Computed values

Formula; Symmetry; Case; Functional; Remark; Result; experiment
orthorhombic intermetallic ScAuCu; Cmcm, no. 63; -; PET-OMat-S (machine-learned potential); -; bulk modulus B 106 GPa; -
tetragonal intermetallic CdZrNi2; P4/mmm, no. 123; -; LDA; -; volume 14.9 Å³/atom; -
La2PdZnO6; R-3; -; PBEsol; without LO-TO splitting; top zone-centre optical mode 624 1/cm; -
rhombohedral intermetallic Mn5Fe3; R32, no. 155; -; r²SCAN; doubtful; total magnetic moment per atom 1.36 μB per atom; -
tetragonal ordered Hf0.5Ti1.5Ge; I4mm, no. 107; -; r²SCAN; -; lowest ω_opt(Γ) (< 0 if imaginary) 106.2 1/cm; -
chalcopyrite AISe; -; ε_[110] = -4.5%, uniaxial; GAM; -; "strain energy 7.725 meV/atom; σ_uniaxial (tensile > 0) -1.720 GPa"; -
rhombohedral tungsten(IV) telluride; R3m, no. 160; -; r2SCAN+rVV10; -; "a-axis length 3.549 Å; lattice parameter c 21.50 Å; mass density 9.329 g cm⁻³; mean distance to the closest neighbouring atom 2.726 Å; shortest W–neighbor distance in the first coordination shell 2.726 Å; longest W–X distance (X = first-shell neighbor) 2.727 Å"; WTe2 (Pmn21): density 9.43 g/cm³
orthorhombic strontium magnesium zinc fluoride SrMgZn2F8; Cmmm, no. 65; +1.6% biaxial strain parallel to (001); r²SCAN; without LO-TO splitting; top zone-centre optical mode 489 1/cm; -
monoclinic TlHg2LiSeS3; Cm, no. 8; -; PET-MAD-S 1.6 (machine-learned potential); -; ΔE_f -0.52 eV atom⁻¹; -
cubic ordered BaS0.75Se0.25; Pm-3m, no. 221; -; PET-MAD-S 1.6+D3(BJ) (machine-learned potential); -; "arithmetic mean of the Voigt and Reuss shear moduli 28.30 GPa; E_VRH 70.05 GPa; C11 102.0 GPa; C12 15.76 GPa; C44 21.21 GPa; Voigt-Reuss-Hill Poisson ratio ν_VRH 0.238"; -
rhombohedral magnesium vanadium iodide MgVI4; R-3m, no. 166; -; SCAN+rVV10; doubtful: it includes the strain energy of another functional's geometry; ΔE_f -1.25 eV atom⁻¹; -
Cd2SnPbPSb3; P1; -; PET-OMat-S (machine-learned potential); -; "arithmetic mean of the Voigt and Reuss shear moduli 15.97 GPa; E_VRH 41.91 GPa; maximum zone-centre phonon frequency ω_max of the modelled cell 280.4 1/cm; energy relative to the composition-weighted average of Cd2Sn2PSb3 and Cd2Pb2PSb3 in their C2 forms 0.415 meV/atom; Voigt-Reuss-Hill Poisson ratio ν_VRH 0.312; v_L (polycrystal) 3.193 km s⁻¹"; -
orthorhombic ordered Cd0.75Zn0.25Te; Amm2, no. 38; ε_[100] = +1.5%, uniaxial; PBEsol; -; lowest ω_opt(Γ) (< 0 if imaginary) 28.50 1/cm; -
cubic calcium metagermanate perovskite; -; -; r2SCAN+D3(BJ); -; static dielectric constant 35.0; CaGeO3 (phase not stated): static permittivity 8.9 (ceramic, at 10 GHz)
monoclinic calcium gold oxide CaAuO2; C2/m, no. 12; in the SrAuO2 lattice; HSE06; -; calculated band gap 2.55 eV; -
PbBi2ZrO6; R3; -; PBEsol; -; bulk modulus B 82 GPa; -
tetragonal intermetallic AuRhIn2; P4/mmm, no. 123; in the IrRhIn2 lattice; r2SCAN+rVV10+SOC; -; "density of states within about 0.2 eV of the Fermi energy 0.333 states/eV per atom; average Fermi velocity 8.650 10⁵ m/s"; -
rhombohedral cesium silver phosphide Cs3Ag3P2; R-3m, no. 166; -; PET-OMat-S (machine-learned potential); -; volume 33.5 Å³/atom; -
In2MnZnF6; Fm-3m; -1% biaxial strain in the (110) plane; MACE-MPA-0 (machine-learned potential); -; "strain energy 1.054 meV/atom; mean in-plane stress (negative in compression) -1.104 GPa"; -
tetragonal potassium gallium telluride KGaTe2; I4/mcm, no. 140; -; HSE06; -; "mass density 4.597 g cm⁻³; mean distance to the closest neighbouring atom 2.867 Å; a-axis length 8.661 Å; lattice parameter c 7.011 Å; average distance from K to its 10 nearest neighbors 3.650 Å"; -
orthorhombic titanium tin selenide TiSnSe4; P2221, no. 17; -; PBEsol+DMFT; -; "highest long-lived on-site d-electron moment in the paramagnetic (PM) phase 0.064 μ_B; highest instantaneous on-site magnetic moment of the d electrons 1.492 μ_B"; -
cubic intermetallic RuSn; Pm-3m, no. 221; -; HSE06; without LO-TO splitting; top zone-centre optical mode 163 1/cm; -
cubic cesium sodium sulfide Cs3NaS; Pm-3m, no. 221; -; PBEsol; -; volume 61.5 Å³/atom; -
rhombohedral AlGaB3N5; R3m, no. 160; +0.75% biaxial strain parallel to (0001); SevenNet-l3i5 (machine-learned potential); -; "strain energy 1.693 meV/atom; mean in-plane stress (negative in compression) 4.472 GPa"; -
triclinic SnInAgTeSe3; P1, no. 1; -; M06-HF; -; calculated band gap 6.23 eV; -
L12 SnPt3; -; -; HSE06; -; lowest ω_opt(Γ) (< 0 if imaginary) 94.71 1/cm; -
In2GeS; I-42d; -; PBEsol; -; volume 27.5 Å³/atom; -
LaAg2GeSi; I4mm; +1.2% biaxial strain in the (001) plane; PBEsol; -; volume 19.9 Å³/atom; -
CaRhAl4Si2; P4/mmm; on the lattice of SrRhAl4Si2; r²SCAN; -; "mean distance to the closest neighbouring atom 2.565 Å; average of the 16 shortest interatomic distances from the Ca site 3.338 Å"; -
trigonal titanium tungsten molybdenum carbide TiW2Mo2C5; P3m1, no. 156; -; MACE-MPA-0 (machine-learned potential); -; ΔE_f -0.15 eV atom⁻¹; -
L12 Ni3Co; Pm-3m; -; LDA; -; volume 10.1 Å³/atom; -
cubic barium arsenide Ba2As; Fm-3m, no. 225; -; PBEsol; -; "C44 6.20 GPa; Voigt-Reuss-Hill Poisson ratio ν_VRH 0.348; v_L (polycrystal) 2.914 km s⁻¹; transverse elastic wave velocity in the polycrystal 1.407 km s⁻¹; Debye characteristic temperature from elastic data 139.6 K"; -